[r2SCAN+rVV10] (101) face of α-cristobalite (SiO₂) bearing 4.9 single silanols (≡Si–OH) per square nanometre, reaction Ta-O-H* + SiH3(NiPr2) → Ta-O-SiH3* + HNiPr2 (next cycle's ligand exchange; following O-H* + TaCl5 → O-TaCl4* + HCl and then O-TaCl4* + H2O → O-TaCl3(OH)* + HCl and then O-TaCl3(OH)* + H2O → O-TaCl2(OH)2* + HCl and then O-TaCl2(OH)2* + H2O → O-TaCl(OH)3* + HCl and then O-TaCl(OH)3* + H2O → O-Ta(OH)4* + HCl; the grafted Ta is bonded to one O and one OH of the surface), lateral cell size 1.63 nm² (remark: the saddle covers only a later part of the step; charges from the smooth valence density): net Bader charge of the reacting O at the TS = -1.12 e, net Bader charge of the reacting H at the TS = 0.52 e, net Bader charge of the reacting Si at the TS = 2.70 e, net Bader charge of the reacting N at the TS = -1.39 e